Calculated properties

Calculations on SrRh2O4 [P21/m] with DFT-r2SCAN yield a density ρ of 6.34 g/cm³, an energy relative to competing phases of -34 meV/atom and a cohesive energy per atom of 5.03 eV atom⁻¹.
With DFT-r2SCAN, we obtain for Ba₃InP₃ [#64] a density ρ of 4.51 g/cm³, an energy relative to competing phases of 23 meV/atom and a cohesive energy per atom of 3.80 eV atom⁻¹.
Calculations on Ti₃TaFe₂NiIrAs₄ [#25] with DFT-r2SCAN yield a density ρ of 8.88 g/cm³, an energy relative to competing phases of 41 meV/atom and a cohesive energy per atom of 5.23 eV atom⁻¹.
With DFT-r2SCAN, we obtain for CrVO4-type TiSiO₄ a density ρ of 3.55 g/cm³, an energy relative to competing phases of 139 meV/atom and a cohesive energy per atom of 6.47 eV atom⁻¹.
Calculations on YCu₃Be₂ [#191] with DFT-r2SCAN yield a density ρ of 6.21 g/cm³, an energy relative to competing phases of 15 meV/atom, a cohesive energy per atom of 4.09 eV atom⁻¹ and a density of states at the Fermi level of 0.48 per eV per atom.
With DFT-r2SCAN, we obtain for Nb2BAs [P63/mmc] a density ρ of 7.56 g/cm³, an energy relative to competing phases of 20 meV/atom, a cohesive energy per atom of 6.26 eV atom⁻¹ and a density of states at the Fermi level of 0.29 per eV per atom.
Calculations on Ag₂SiTe₃ [#9] with DFT-r2SCAN yield a density ρ of 5.71 g/cm³, an energy relative to competing phases of 11 meV/atom and a cohesive energy per atom of 2.97 eV atom⁻¹.
With DFT-r2SCAN, we obtain for ordered Hf₀.₇₅Zr₀.₂₅O₂ [#111] a density ρ of 9.37 g/cm³, an energy relative to competing phases of 43 meV/atom and a cohesive energy per atom of 7.70 eV atom⁻¹.